Fe3Yb2Si5 (space group P4/mnc) by r2SCAN meta-GGA => Fermi-level DOS including spin-orbit effects 1.07 per eV per atom
Pt3RhLa2Si4 (space group P-4m2) by r2SCAN meta-GGA => Fermi-level DOS including spin-orbit effects 0.47 per eV per atom, cohesive energy Ec including the spin-orbit interaction 5.88 eV per atom
Au3Mg (space group P6_3/mmc) by r2SCAN meta-GGA => Fermi-level DOS including spin-orbit effects 0.26 per eV per atom
La3SnAs (space group Pnma) by r²SCAN+rVV10 => Fermi-level DOS including spin-orbit effects 0.67 per eV per atom
RbAcPd6O8 (space group Pm-3) by r2SCAN meta-GGA => Fermi-level DOS including spin-orbit effects 0.16 per eV per atom
AlPtCoTi (space group F-43m) by r2SCAN meta-GGA => Fermi-level DOS including spin-orbit effects 0.18 per eV per atom, cohesive energy Ec including the spin-orbit interaction 5.38 eV per atom
Rh4TaY2Ge3 (space group P-4m2) by r2SCAN meta-GGA => Fermi-level DOS including spin-orbit effects 0.50 per eV per atom
Ir4Rh3Co2 (space group C2/m) by r2SCAN meta-GGA => Fermi-level DOS including spin-orbit effects 1.05 per eV per atom, cohesive energy Ec including the spin-orbit interaction 5.60 eV per atom